First-principles data

ωB97X-D3(BJ) predicts that the gas-phase protolysis Ta(OH)F4 + H2O → Ta(OH)2F3 + HF has a Ta-O distance (new bond in the first product) of 1.89 Å, a Ta-O Mayer bond order (new bond in the first product) of 1.16, a Hirshfeld charge on the Ta in the first product of 0.96 e, a H-F distance (new bond in the second product) of 0.93 Å and a H-F Mayer bond order (new bond in the second product) of 0.97.
transition-state theory with Eckart tunneling on ωB97M-V//ωB97X-D3(BJ) gives the gas-phase proton-transfer reaction Hf(CH3O)4 + CH3CH2OH → Hf(CH3CH2O)(CH3O)3 + CH3OH (remark: this method missed its lab check on rates; overstated, as the saddle lies below the reactants) a log10 of the rate constant in cm³ molecule⁻¹ s⁻¹ (100 °C, high-pressure limit) of -12.5, a log10 of the rate constant in cm³ molecule⁻¹ s⁻¹ (200 °C, high-pressure limit) of -12.9, a log10 of the rate constant in cm³ molecule⁻¹ s⁻¹ (300 °C, high-pressure limit) of -13.2 and a log10 of the rate constant in cm³ molecule⁻¹ s⁻¹ (400 °C, high-pressure limit) of -13.3.
DFT-r2SCAN predicts that an O atom (bonded to 2 Ga and 1 Zn; 2.82 Å from the defect) at an O vacancy with one H 2.2 Å away (charge -1; as H on metal; the missing O was bonded to 2 Ga and 1 Zn; the metals nearest to the vacant site are Ga at 1.4 Å, Ga at 1.6 Å, Zn at 2.4 Å, Ga at 2.7 Å and Zn at 3.1 Å) in a-GaZnO (Ga:Zn = 5:1) (remark: not checked against measurements; a learned potential made the glass; metals trap two of the electrons; without the cell's charged background, about 0.2 eV higher per unit of positive charge; with the core hole its sign may differ) has an initial-state O 1s binding-energy shift (relative to its element's mean in the defect-free film) of 0.18 eV and an initial-state O 1s binding-energy shift (relative to the same atom without the defect) of 0.12 eV.
r²SCAN+rVV10 gives HfO2:Se in the polar Pca21 orthorhombic phase, 6.25% anion-site substitution (fully relaxed Hf32O60Se4 supercell, single-domain, x_1 along the long axis and x_3 along P, with P referenced to fluorite) a clamped-ion piezoelectric constant e33 of 0.41 C/m², an internal-strain part of the piezoelectric constant e33 of -1.96 C/m² and a clamped-ion elastic constant C33 of 403 GPa.
DD-PBE0 on r²SCAN geometries gives Ag_i in amorphous Ta2O5 (averaged over the lowest-energy site in each cell) (remark: not checked against measurements; a learned potential made the glass) a transition level above valence band (+2/+1) of 1.32 eV.
DD-PBE0 on HSE06 geometries gives F on O's site next to a vacancy of O in HfSiO4 in I41/amd (charge -2, spin 1/2, about Cs symmetry, nucleus: Hf with 6 O at 2.09 to 2.33 Å and 1 F at 2.23 Å, 3.4 Å from the atom with the most spin) a net spin on the atom (in its Voronoi cell) of 0.022 electrons.
DFT-PBEsol predicts that an ordered alloy with Sn on 1 of 8 In sites in InP in F-43m (neutral In7SnP8 cell of symmetry F-43m, in tension along [111], other stresses relaxed) (remark: not checked against measurements; earlier instabilities weren't tested) has an ideal tensile strength (first peak of the true stress) of 11.4 GPa, an engineering tensile strain at the peak stress of 18.4 % and a change in the ideal tensile strength from the pure host's of -9.0 %.
DFT-HSE06 predicts that the complex formed by a substitutional manganese impurity at the gallium site and a gallium vacancy defect in hexagonal GaN (charge 0, spin 5/2, about Cs symmetry, nucleus: N with 3 Ga at 1.92 to 1.93 Å, 3.86 Å from the atom with the most spin, mean of 2 alike) (remark: may be spin-contaminated) has a net p spin on the atom (in its PAW sphere) of 0.533 electrons.
r²SCAN ΔSCF on r²SCAN+rVV10 geometries predicts that an O atom (bonded to C; one of 3 alike) of intact adsorbed Cr(CO)6 on bare Ru(0001) (coverage 0.99 per nm²) (remark: its lab check passed, but had no case like this; at best metastable, as a reacted form is lower; a charge-transfer final state, so the main line may lie higher) has a core-level O 1s binding energy (from the Fermi level, calibrated to one measured line) of 532.79 eV.
binary-encounter-Bethe (BEB) theory on G0W0 levels//ωB97X-D3(BJ) gives gaseous PMe2(NHMe) (name: dimethyl(methylamino)phosphine) (remark: not checked against measurements) an electron energy at the peak of the ionization cross section of 69 eV.
r²SCAN+rVV10 gives Zn_3 on H-terminated Si(100)-(2×1), one H per dimer atom (adsorption only, no surface reaction) (remark: this method missed its lab check) an energy of the heaped or upright form less the flat-lying form of -0.08 eV.
PBEsol on r²SCAN+rVV10 geometries predicts that a shorted capacitor of wurtzite Al0.67Sc0.33N (0001) between Pt(111) electrodes (8 cation planes thick, ordered alloy with zigzag chains of the rarer cation, fcc Pt strained to fit the film, abrupt single-domain model, with 1 N removed and 1 O added for each outermost cation at its top interface) (remark: not checked against measurements; a band edge is near the Fermi level in r2SCAN+rVV10, so carriers may spill into the film; such voltages were far off in lab checks, mostly with the wrong sign) has a built-in voltage (top electron barrier minus bottom, at zero displacement field) of -0.98 V.
LAK ΔSCF on r²SCAN geometries gives an O atom (neighbours Zn at 1.98 Å (which has 3 O), In at 2.05 Å (3 O), In at 2.20 Å (6 O), Zn at 2.38 Å (5 O); 2.9 Å from the defect) at an O vacancy holding one H (charge -1; as H on metal; the missing O was bonded to 1 In and 2 Zn; nearest metals Zn at 1.9 Å, Zn at 2.0 Å, In at 2.4 Å, In at 2.7 Å and Zn at 2.8 Å) in amorphous multicomponent oxide with In, Ga and Zn cations in a mole ratio of 5:1:6 (remark: not checked against measurements; a learned potential made the glass; metals trap two of the electrons, and in HSE06 such forms are almost never as stable as charge +1; without the cell's charged background, about 0.2 eV higher per unit of positive charge) a core-level O 1s binding-energy shift (relative to its element's mean in the defect-free film) of -0.10 eV.
r²SCAN+rVV10 gives BCl3 adsorbed on AlN(10-10), with one F on each top Al and one H on each top N (molecular adsorption, coverage 1.08 nm⁻²) (remark: at best metastable, as a reacted form is lower in r2SCAN+rVV10) a deformation energy of the surface of 0.01 eV, a deformation energy of the adsorbate of 0.01 eV, an interaction energy of the deformed adsorbate and surface of -0.50 eV, a nonlocal dispersion term of the adsorption energy of -0.28 eV, a zero-point energy change on adsorption of 0.01 eV and a highest harmonic wavenumber of the adsorbate of 968 cm-1.
DFT-r2SCAN predicts that Cu on the Al site at the coincidence interface between RuAl(110) and N-terminated TiN(111) (interfacial solute density of one atom per 1.64 nm², 13:21 surface cells in coincidence at 11.3°, TiN side strained by 1.7% and -1.2%) (remark: not checked against measurements; an idealized interface, with no sites tried inside the TiN; the host has moments that may be an artifact; may not be fully relaxed) has a free-surface segregation energy from a substitutional site in bulk RuAl (negative if bound) (solute on the RuAl fracture surface) of -0.26 eV.
DFT-r2SCAN predicts that La_i in amorphous Ti38B25N37 (inserted into the largest voids, then relaxed, average over sites) (remark: this method missed its lab check; a learned potential made the glass; other atoms move most in some hops; single hops understate the barrier to diffusion) has a barrier of the easiest single hop of 2.15 eV and a solution energy at the easiest hop's saddle (against bulk La) of 2.02 eV.
transition-state theory with Eckart tunneling on PBE0-D3(BJ)//ωB97X-D3(BJ) predicts that the reaction WO2Cl2 + CH3CH(CH3)OH → WO2(CH3CH(CH3)O)Cl + HCl in the gas phase (remark: the same calculation in ωB97M-V missed its lab check on rates) has a log10 of the rate constant in cm³ molecule⁻¹ s⁻¹ (100 °C, high-pressure limit) of -16.5, a log10 of the rate constant in cm³ molecule⁻¹ s⁻¹ (200 °C, high-pressure limit) of -16.3, a log10 of the rate constant in cm³ molecule⁻¹ s⁻¹ (300 °C, high-pressure limit) of -16.2 and a log10 of the rate constant in cm³ molecule⁻¹ s⁻¹ (400 °C, high-pressure limit) of -16.0.
PBEsol (partly with r²SCAN force constants) + T-matrix and Boltzmann transport predicts that a substitutional vanadium impurity at the aluminum site in α-Al2O3 in R-3c (q = +2, defect density 1×10²⁰ cm⁻³, without phonon-carrier scattering, orientational average) (remark: the same calculation in r2SCAN missed its lab check on dopants that give free carriers; the defect's scattering is probably a little low) has a lattice thermal conductivity at 300 K (with only the defect's force-constant change) of 31.8 W/(m K).
DFT-r2SCAN gives an In atom (bonded to 6 O; 2.99 Å from the defect) at interstitial H (charge +1; as a hydroxyl; nearest metals In at 2.5 Å, In at 2.6 Å, In at 2.7 Å, In at 2.8 Å and In at 3.0 Å) in amorphous In2O3 (a-In2O3) (remark: such values missed their lab check, which had only other elements; a learned potential made the glass) a quadrupole coupling C_Q of ¹¹⁵In of -235 MHz and a field-gradient asymmetry η of 0.52.
HISS gives a substitutional tin impurity at the zinc site in cubic TeZn in F-43m (total magnetic moment 1 μB for q = +1 and 0 μB for q = 0) (remark: such values missed their lab check) a vertical emission energy if radiative (electron capture at charge +1) of 1.09 eV, a vertical photoionization energy (electron release from charge 0) of 1.68 eV, a vertical emission energy if radiative (hole capture at charge 0) of 0.95 eV and a vertical photoionization energy (hole release from charge +1) of 1.54 eV.
DD-PBE0 gives oxygen vacancy in amorphous In–Mg–Zn–O (In:Mg:Zn = 3:1:2) (averaged across sites) (remark: a learned potential made the glass; leaves out levels buried in the valence band, so may be too shallow; some of its traps are shallow in r2SCAN, and may ionise in a larger cell) a filled Kohn-Sham defect level relative to the conduction band minimum (charge 0) of -1.79 eV.
HSE06 on r²SCAN geometries predicts that a Ga atom (bonded to 5 O; 3.34 Å from the defect) at an O vacancy (charge 0; the missing O was bonded to 1 In and 2 Ga; nearest metals Ga at 1.8 Å, In at 1.8 Å, Ga at 2.6 Å, Ga at 3.3 Å and Ga at 3.3 Å) in amorphous multicomponent oxide with In, Ga and Zn cations in a mole ratio of 1:4:1 (remark: such values missed their lab check; a learned potential made the glass) has a quadrupole coupling C_Q of ⁷¹Ga of 4.3 MHz.
optB86b-vdW on r²SCAN geometries predicts that Ca dissolved in orthorhombic SiTi in Pnma (element-rich limits at μi = μi(pure element) or where a vacancy formation energy reaches zero, other compounds neglected) (remark: the same calculation in r2SCAN missed its lab check; this route is in doubt) has an equilibrium activation energy of diffusion by Si vacancies, from its most stable site (Ti-rich) of 3.43 eV and an equilibrium activation energy of diffusion by Si vacancies, from its most stable site (Si-rich) of 8.07 eV.
RPBE on r²SCAN geometries gives yttrium diffusing by the vacancy mechanism in cubic AlIr in Pm-3m (Ir-site substitutional–vacancy pair, vacancy also on the Ir site) (remark: not checked against measurements; may not be converged with the cell's size) a solute-vacancy binding energy (positive if they attract) of 0.38 eV.
rev-vdW-DF2 predicts that the reaction SiHCl3* → SiCl3* + H* on Si-terminated CoSi2(111) precovered with 3.6 CO per nm² (periodic surface cell of 1.12 square nanometres) (remark: this method missed its lab check on clean surfaces' barriers) has an activation barrier from the adsorbed reactant of 0.89 eV, an energy of the transition state relative to the gas-phase reactant of 0.43 eV and an energy of the transition state less that on the clean surface, both relative to the gas of 0.21 eV.
harmonic transition-state theory on optB88-vdW//rev-vdW-DF2 predicts that the reaction MoO2Br2* + SiI3* → MoO2Br* + SiBrI3* on Si-terminated hexagonal MoSi2(10-11) (remark: the same calculation in rev-vdW-DF2 missed its lab check on barriers; the surface itself rearranges; an adsorbate has partly split; close to its periodic image, so may depend on the cell's size; further bonds break past the saddle) has a log10 of the forward rate constant in s⁻¹ (200 °C, per site at unit coverages) of 0.9, a log10 of the forward rate constant in s⁻¹ (300 °C, per site at unit coverages) of 2.9 and a log10 of the forward rate constant in s⁻¹ (400 °C, per site at unit coverages) of 4.3.
r²SCAN+rVV10 gives the reaction P-O + H2S → P-SH + H-O of one molecule with one P-O bond in amorphous Si28B6P4O75 (BPSG, 3 B : 2 P : 14 Si) (for one 1.56 Å bond taken as typical, with O (linking 1 P and 1 Si at 134°) displaced from the attacked P (4-fold coordinated by O)) (remark: this method missed its lab check on reaction energies; the glass is a bond-switching model) a free energy of reaction (each gas at 1 bar, 25 °C) of 1.30 eV, a free energy of reaction (each gas at 1 bar, 400 °C) of 1.91 eV and a free energy of reaction (each gas at 1 bar, 900 °C) of 2.68 eV.
DFT-r2SCAN gives an O atom (bonded to 2 Ga and 1 Zn; 3.06 Å from the defect) at an O vacancy (charge 0; the missing O was bonded to 1 Ga and 3 Zn; nearest metals Zn at 1.5 Å, Ga at 1.7 Å, Zn at 2.2 Å, Zn at 2.2 Å and Zn at 3.3 Å) in a-GaZnO (Ga:Zn = 1:2) (remark: such values missed their lab check; a learned potential made the glass) a quadrupole coupling C_Q of ¹⁷O of 3.92 MHz and a field-gradient asymmetry η of 0.21.
PBEsol ΔSCF on r²SCAN geometries gives an N atom (bonded to 5 Ti at 2.04 to 2.10 Å; 2.3 Å from the defect's centre; 2.2 Å into the electrode from the electrode's outer plane) at a Ti vacancy (in the electrode's outer plane) in a stack of monoclinic HfO2(010) sandwiched between TiN(001) electrodes with an excess of 3.7 O atoms/nm² (remark: atoms' shifts narrowly missed their lab check; one small model of the interface; includes a wider rearrangement of the stack; atoms move off their sites) a core-level N 1s binding-energy shift (relative to the same atom without the defect) of -0.55 eV, an initial-state part of the N 1s shift (relative to the same atom without the defect) of -0.49 eV and a final-state (screening) part of the N 1s shift (relative to the same atom without the defect) of -0.06 eV.
HSE06 on r²SCAN+rVV10 geometries predicts that wurtzite GaN co-doped with Sr (4.17% of cation sites) and Si (4.17% of cation sites) (stress-free, one Ga44Sr2Si2N48 SQS, homogeneous ferroelectric reversal along the path through the layered-hexagonal nonpolar reference) has a calculated band gap (at the transition state) of 2.57 eV.
r²SCAN molecular dynamics gives the recoil ejection of H2O from the surface of α-quartz SiO2(0001) with 9.7 nm⁻² of geminal silanols and 1.4 nm⁻² of added HF (0.7655 eV recoil of H2O as a whole along the outward surface normal, no covalent bonds to the surface, H outermost, 1.44 nm² cell, 0 K, single trajectory) (remark: may be off, as the trajectory didn't conserve energy well) a kinetic energy of the H2O along the normal (at 19.3 fs) of 0.65 eV, a kinetic energy of the H2O along the normal (at 38.8 fs) of 0.49 eV, a kinetic energy of the H2O along the normal (at 62.8 fs) of 0.35 eV and a kinetic energy of the H2O along the normal (at 91.3 fs) of 0.25 eV.
r²SCAN+rVV10 gives the reaction O-H* + SiH2Cl2 → O-SiH2Cl* + HCl (first ligand exchange) on β-Ga2O3(010) with 5.8 terminal (μ1) OH and 5.8 bridging OH per nm² (computational cell spanning 1.37 nm^2) (remark: includes a rearrangement of the surface; other bonds change too) a zero-point correction to the adsorption energy before reaction of 0.07 eV.